First-principles data

| Crystal | Symmetry | Method | Remark | Result |
|---|---|---|---|---|
| Ca<sub>2</sub>Zn<sub>3</sub>O<sub>5</sub> | R-3m | rigid-ion Morse (force field) | - | volume 10.8 Å³ per atom |
| KSrHgSb | F-43m | HLE16 | doubtful | mean electron mass 0.29 electron masses |